DFT results

With r2SCAN meta-GGA, we obtain for BiSrLiS3 (No. 11) an average QTAIM charge of Li of 0.87 e, an average QTAIM charge of Sr of 1.56 e, an average QTAIM charge of Bi of 1.38 e and an average QTAIM charge of S of -1.27 e. Calculations on CsClF4 (No. 140) with r2SCAN meta-GGA yield an average QTAIM charge of Cs of 0.96 e, an average QTAIM charge of Cl of 1.22 e and an average QTAIM charge of F of -0.54 e. With r2SCAN meta-GGA, we obtain for Np3P4 (No. 220) an average QTAIM charge of Np of 1.66 e and an average QTAIM charge of P of -1.24 e. With r2SCAN meta-GGA, we obtain for In2IrLa6 (No. 189) an average QTAIM charge of La of 0.91 e, an average QTAIM charge of Ir of -2.22 e and an average QTAIM charge of In of -1.62 e. With r2SCAN+U, we obtain for CeSrNaF6 (No. 143) an average QTAIM charge of Na of 0.91 e, an average QTAIM charge of Sr of 1.72 e, an average QTAIM charge of Ce of 2.35 e and an average QTAIM charge of F of -0.83 e. Calculations on Pd12TiHf3 (No. 123) with r2SCAN meta-GGA yield an average QTAIM charge of Hf of 1.85 e, an average QTAIM charge of Ti of 1.55 e and an average QTAIM charge of Pd of -0.59 e. With r2SCAN+U+rVV10, we obtain for CrIn2CsCl6 (No. 31) an average QTAIM charge of Cs of 0.86 e, an average QTAIM charge of In of 0.78 e, an average QTAIM charge of Cr of 1.66 e and an average QTAIM charge of Cl of -0.68 e. Calculations on In3Pt2Mg4 (No. 12) with r2SCAN meta-GGA yield an average QTAIM charge of Mg of 1.55 e, an average QTAIM charge of Pt of -2.41 e and an average QTAIM charge of In of -0.46 e. With r2SCAN meta-GGA, we obtain for HfCoRhCu (Pmmm) an average QTAIM charge of Hf of 1.63 e, an average QTAIM charge of Co of -0.33 e, an average QTAIM charge of Rh of -0.97 e and an average QTAIM charge of Cu of -0.32 e. With r2SCAN+rVV10, we obtain for NiPSe3 (No. 12) an average QTAIM charge of Ni of 0.68 e, an average QTAIM charge of P of 0.38 e and an average QTAIM charge of Se of -0.35 e. Calculations on AlGd (No. 57) with r2SCAN meta-GGA yield an average QTAIM charge of Gd of 1.08 e and an average QTAIM charge of Al of -1.08 e. With r2SCAN+rVV10, we obtain for SrLaCuTeSe2 (Cmcm) an average QTAIM charge of Sr of 1.52 e, an average QTAIM charge of La of 1.79 e, an average QTAIM charge of Cu of 0.20 e, an average QTAIM charge of Te of -1.08 e and an average QTAIM charge of Se of -1.21 e. With r2SCAN meta-GGA, we obtain for Mn6CaP4 (No. 187) an average QTAIM charge of Ca of 1.35 e, an average QTAIM charge of Mn of 0.70 e and an average QTAIM charge of P of -1.38 e. With r2SCAN+U, we obtain for Cr5O12 (No. 60) an average QTAIM charge of Cr of 2.12 e and an average QTAIM charge of O of -0.88 e. Calculations on double perovskite ReBa2NaO6 with r2SCAN meta-GGA yield an average QTAIM charge of Na of 0.87 e, an average QTAIM charge of Ba of 1.63 e, an average QTAIM charge of Re of 3.10 e and an average QTAIM charge of O of -1.21 e. Calculations on FeAsTe (No. 4) with r2SCAN meta-GGA yield an average QTAIM charge of Fe of 0.26 e, an average QTAIM charge of As of -0.21 e and an average QTAIM charge of Te of -0.05 e. With r2SCAN meta-GGA, we obtain for Al4Ag8Sc (No. 139) an average QTAIM charge of Sc of 1.62 e, an average QTAIM charge of Ag of -0.73 e and an average QTAIM charge of Al of 1.06 e. With r2SCAN meta-GGA, we obtain for Fe2MnTi (No. 123) an average QTAIM charge of Ti of 1.20 e, an average QTAIM charge of Mn of 0.04 e and an average QTAIM charge of Fe of -0.62 e. With r2SCAN meta-GGA, we obtain for Al2InPt2PdZr3 (No. 38) an average QTAIM charge of Zr of 1.70 e, an average QTAIM charge of Pd of -2.52 e, an average QTAIM charge of Pt of -2.68 e, an average QTAIM charge of In of -0.07 e and an average QTAIM charge of Al of 1.43 e. Calculations on Bi5ZnLa8 (No. 82) with r2SCAN+rVV10 yield an average QTAIM charge of La of 1.25 e, an average QTAIM charge of Zn of -1.71 e and an average QTAIM charge of Bi of -1.67 e. Calculations on AgRuSc2 (No. 123) with r2SCAN meta-GGA yield an average QTAIM charge of Sc of 1.50 e, an average QTAIM charge of Ru of -1.86 e and an average QTAIM charge of Ag of -1.15 e. With r2SCAN meta-GGA, we obtain for Ag2TeO4 (No. 15) an average QTAIM charge of Ag of 0.68 e, an average QTAIM charge of Te of 3.37 e and an average QTAIM charge of O of -1.18 e. Calculations on BaP2 (No. 14) with r2SCAN+rVV10 yield an average QTAIM charge of Ba of 1.37 e and an average QTAIM charge of P of -0.69 e. With r2SCAN meta-GGA, we obtain for CoZr2P (No. 38) an average QTAIM charge of Zr of 1.45 e, an average QTAIM charge of Co of -1.16 e and an average QTAIM charge of P of -1.73 e. Calculations on RbNa3Pa4O12 (Im-3) with r2SCAN meta-GGA yield an average QTAIM charge of Rb of 0.82 e, an average QTAIM charge of Na of 0.89 e, an average QTAIM charge of Pa of 2.96 e and an average QTAIM charge of O of -1.28 e. Calculations on La2In3Sn (Pmm2) with r2SCAN meta-GGA yield an average QTAIM charge of La of 1.39 e, an average QTAIM charge of In of -0.62 e and an average QTAIM charge of Sn of -0.92 e. With r2SCAN+rVV10, we obtain for Pb2PoI2 (No. 166) an average QTAIM charge of Pb of 0.84 e, an average QTAIM charge of Po of -0.70 e and an average QTAIM charge of I of -0.48 e. With r2SCAN+U+rVV10, we obtain for MoPbCl6 (No. 15) an average QTAIM charge of Pb of 1.39 e, an average QTAIM charge of Mo of 1.99 e and an average QTAIM charge of Cl of -0.56 e. Calculations on TlInGa2I4 (P2/m) with r2SCAN+rVV10 yield an average QTAIM charge of Tl of 0.57 e, an average QTAIM charge of In of 0.62 e, an average QTAIM charge of Ga of 0.56 e and an average QTAIM charge of I of -0.58 e. Calculations on AuCr4S8 (F-43m) with r2SCAN meta-GGA yield an average QTAIM charge of Au of 0.34 e, an average QTAIM charge of Cr of 1.39 e and an average QTAIM charge of S of -0.74 e. With r2SCAN+rVV10, we obtain for CsNpSe2F (P21/m) an average QTAIM charge of Cs of 0.85 e, an average QTAIM charge of Np of 2.08 e, an average QTAIM charge of Se of -1.09 e and an average QTAIM charge of F of -0.76 e. With r2SCAN meta-GGA, we obtain for RuTa2Hf (No. 71) an average QTAIM charge of Hf of 1.34 e, an average QTAIM charge of Ta of 0.15 e and an average QTAIM charge of Ru of -1.64 e.